DFT results

Crystal; Symmetry; Case; Functional; Remark; Result
Sc2NO; R-3m; neutral V_Sc, 28-atom cell, chemical potentials of the pure elements; HSE; doubtful: it includes the strain energy of another functional's geometry; formation energy 1.88 eV
Al2ZnSe4; I41/amd; -; GGA-PBEsol; -; "lattice constant a 7.458 Å; lattice constant c 10.54 Å"
La3Bi2Te; P-3m1; (11-20) surface, 6.9 Å film; r²SCAN; -; "mean distance to the nearest neighbour 3.224 Å; distance between the film's outermost nuclei 4.897 Å; shortest distance between two atoms 3.134 Å"
GaCs3F6; R-3; -; r²SCAN; -; "theoretical widest gap near the Fermi level 6.988 eV; theoretical gap between filled and empty levels 6.988 eV"
Tl2Se3; C2/c; (010) surface plane, film thickness 6.3 Å; HSE; -; theoretical band gap 1.36 eV
Sn3AsTe2; -; (110)-oriented film, about 12 Å thick, orientation given in the ordered crystal's axes, with lead in place of the outermost tin; r²SCAN; doubtful; density of states within about 0.2 eV of the Fermi level 0.380 states/eV per atom
Pd3Ag; Pm-3m; (111) surface, 4.5 Å film; r²SCAN; doubtful; density of states within about 0.2 eV of the Fermi level 1.343 states/eV per atom
Al3GaIn3As7; Imm2; -; HSE; -; "theoretical widest gap near the Fermi level 1.369 eV; theoretical gap between filled and empty levels 1.369 eV"
InY3Mg2; P4/mmm; -; AM05; -; density of states within about 0.2 eV of the Fermi level 1.036 states/eV per atom
Y6Ir3Co2NiZn3; Imm2; -; r²SCAN; -; "density 8.575 g/cm³; mean distance to the nearest neighbour 2.624 Å; lattice constant a 8.259 Å; lattice constant b 12.44 Å; lattice constant c 5.588 Å; mean distance from Co to its 10 nearest neighbours 2.824 Å"
trirutile-type Ta2NiO6; -; Al_Ni, 1 out of 4; r²SCAN; -; "theoretical widest gap near the Fermi level 1.818 eV; theoretical gap between filled and empty levels 0.000 eV"
L21 InMnNi2; -; (110) surface plane, film thickness 4.2 Å; AM05; -; work function 4.24 eV
Zn4ScLa; F-43m; neutral V_Zn, 24-atom simulation cell; DFT-LDA; -; density of states within about 0.4 eV of the Fermi level 0.794 states/eV per atom
Al3CuRuCo; I4/mmm; -; PET-OMat-S (machine-learned potential); -; "shear modulus (Hill average) 84.23 GPa; Young's modulus (Hill average) 215.0 GPa; highest zone-centre vibration of the computed cell 386.5 cm⁻¹; energy of mixing from Ru2CuAl3 and Co2CuAl3 in the P4/mmm structure 6.414 meV/atom; Poisson's ratio (Hill average) 0.276; longitudinal speed of sound in a polycrystal 6.441 km/s"
Be2SrN2; I4/mcm; (100) surface plane, film thickness 11.2 Å; GGA-PBEsol; -; surface energy 2.27 J/m2
ZrSe2; R-3m; 2D sheet, N = 4 layers; rVV10; -; cleavage energy 0.38 J/m2